First-principles data

r²SCAN run on PtHg4 (Im-3m) finished: electrons per atom (filled shells, Pt 5d) = 9.3, band centre from the Fermi level (filled shells, Pt 5d) = -3.25 eV, electrons per atom (filled shells, Hg 5d) = 10, band centre from the Fermi level (filled shells, Hg 5d) = -7.41 eV
r²SCAN run on Rb6Au3O (R-3, rhombohedral) finished: electrons per atom (filled shells, Rb 4p) = 6.0, band centre from the Fermi level (filled shells, Rb 4p) = -12.88 eV, electrons per atom (filled shells, Au 5d) = 9.9, band centre from the Fermi level (filled shells, Au 5d) = -4.17 eV, electrons per atom (filled shells, O 2p) = 5.3, band centre from the Fermi level (filled shells, O 2p) = -1.76 eV
r²SCAN+rVV10 run on Rb4ScU3S8 (R-3m, rhombohedral) finished: electrons per atom (filled shells, Rb 4p) = 6.0, band centre from the Fermi level (filled shells, Rb 4p) = -12.69 eV, electrons per atom (filled shells, Sc 3d) = 1.6, electrons per atom (filled shells, U 6d) = 2.2, electrons per atom (filled shells, U 5f) = 3.0, band centre from the Fermi level (filled shells, U 5f) = -0.96 eV
r²SCAN+rVV10 run on NaGdCl4 (P-1, triclinic) finished: electrons per atom (filled shells, Gd 5d) = 1.6, electrons per atom (filled shells, Gd 4f) = 7.1, band centre from the valence band top (filled shells, Gd 4f) = -3.22 eV, electrons per atom (filled shells, Cl 3p) = 5.5, band centre from the valence band top (filled shells, Cl 3p) = -1.31 eV
r²SCAN run on BaSnV2O8 (C2/m, monoclinic) finished: electrons per atom (filled shells, V 3d) = 2.9, band centre from the valence band top (filled shells, V 3d) = -2.78 eV, electrons per atom (filled shells, O 2p) = 4.9, band centre from the valence band top (filled shells, O 2p) = -1.83 eV
r²SCAN run on La2CoPdN (P4/mmm, tetragonal) finished: electrons per atom (filled shells, Pd 4d) = 9.3, band centre from the Fermi level (filled shells, Pd 4d) = -3.18 eV, electrons per atom (filled shells, N 2p) = 4.1, band centre from the Fermi level (filled shells, N 2p) = -4.19 eV
r²SCAN run on Ta3Rh3Pd2 (Pmmm, orthorhombic) finished: electrons per atom (filled shells, Ta 5d) = 3.8, band centre from the Fermi level (filled shells, Ta 5d) = -2.90 eV, electrons per atom (filled shells, Rh 4d) = 8.3, band centre from the Fermi level (filled shells, Rh 4d) = -3.11 eV, electrons per atom (filled shells, Pd 4d) = 9.1, band centre from the Fermi level (filled shells, Pd 4d) = -4.12 eV
r²SCAN run on InGa8Al2 (C2/m) finished: electrons per atom (filled shells, Ga 4p) = 1.9, band centre from the Fermi level (filled shells, Ga 4p) = -3.91 eV, electrons per atom (filled shells, Al 3p) = 1.9, band centre from the Fermi level (filled shells, Al 3p) = -4.23 eV
r²SCAN+U+rVV10 run on K3Na3MnBr8 (R-3m, rhombohedral) finished: electrons per atom (filled shells, K 3p) = 6.0, band centre from the valence band top (filled shells, K 3p) = -12.21 eV, electrons per atom (filled shells, Mn 3d) = 5.2, band centre from the valence band top (filled shells, Mn 3d) = -2.99 eV, electrons per atom (filled shells, Br 4p) = 5.7, band centre from the valence band top (filled shells, Br 4p) = -1.45 eV
r²SCAN+U run on CsInNpF6 (P312, trigonal) finished: electrons per atom (filled shells, Cs 5p) = 6.0, band centre from the valence band top (filled shells, Cs 5p) = -6.81 eV, electrons per atom (filled shells, In 5s) = 1.9, band centre from the valence band top (filled shells, In 5s) = -1.22 eV, electrons per atom (filled shells, In 5p) = 0.3, band centre from the valence band top (filled shells, In 5p) = -4.16 eV
r²SCAN run on MgPd2Au5 (Pbam, orthorhombic) finished: electrons per atom (filled shells, Pd 4d) = 9.5, band centre from the Fermi level (filled shells, Pd 4d) = -2.32 eV, electrons per atom (filled shells, Au 5d) = 9.8, band centre from the Fermi level (filled shells, Au 5d) = -4.26 eV
r²SCAN run on LaRh6Sn4 (P-6m2) finished: electrons per atom (filled shells, Sn 5s) = 1.3, band centre from the Fermi level (filled shells, Sn 5s) = -8.03 eV, electrons per atom (filled shells, Sn 5p) = 2.5, band centre from the Fermi level (filled shells, Sn 5p) = -3.52 eV
r²SCAN run on TlZrS2F (P21/m) finished: electrons per atom (filled shells, S 3p) = 4.7, band centre from the valence band top (filled shells, S 3p) = -2.16 eV, electrons per atom (filled shells, F 2p) = 5.5, band centre from the valence band top (filled shells, F 2p) = -5.04 eV
r²SCAN run on La2Pt6SnSi (Pmmn, orthorhombic) finished: electrons per atom (filled shells, Sn 5s) = 1.4, band centre from the Fermi level (filled shells, Sn 5s) = -8.26 eV, electrons per atom (filled shells, Sn 5p) = 2.8, band centre from the Fermi level (filled shells, Sn 5p) = -3.56 eV, electrons per atom (filled shells, Si 3p) = 2.8, band centre from the Fermi level (filled shells, Si 3p) = -4.43 eV
r²SCAN+rVV10 run on Y7PBr12 (R-3) finished: electrons per atom (filled shells, Y 4d) = 1.9, band centre from the valence band top (filled shells, Y 4d) = -3.34 eV, electrons per atom (filled shells, P 3p) = 3.6, band centre from the valence band top (filled shells, P 3p) = -3.61 eV, electrons per atom (filled shells, Br 4p) = 5.3, band centre from the valence band top (filled shells, Br 4p) = -5.42 eV
r²SCAN run on BaLa3In2 (Pm, monoclinic) finished: electrons per atom (filled shells, In 5s) = 1.3, band centre from the Fermi level (filled shells, In 5s) = -5.11 eV, electrons per atom (filled shells, In 5p) = 2.5, band centre from the Fermi level (filled shells, In 5p) = -1.12 eV